{"compound": "Cd1 Ru2 Sc3", "space_group": "P4/mmm", "method": "HSE06", "bulk modulus [GPa]": 99}
{"compound": "Ti2PdFeZn2In2", "space_group": "P-4m2", "method": "PET-OMat-S (machine-learned potential)", "bulk modulus [GPa]": 114}
{"compound": "Al3 Sc2 Zn1", "space_group": "Pmm2", "method": "PBEsol", "bulk modulus [GPa]": 89}
{"compound": "Mg2CoZn2Cd", "space_group": "C2/m", "method": "PET-OMat-S (machine-learned potential)", "bulk modulus [GPa]": 73}